Q: What does PET-MAD-S 1.6 (machine-learned potential) give for Y6Sb5S (C2/m)?
A: The bulk modulus K is 61 GPa.